Calculated properties

Task: estimate the DFT (PBEsol) result for Ti2FeAuCo2Al2 (space group P-4m2).
Answer: mean density of states in a window of roughly ±0.4 eV centred on E_F 0.567 states/eV per atom and max. atomic spin moment m_s 1.013 Bohr magnetons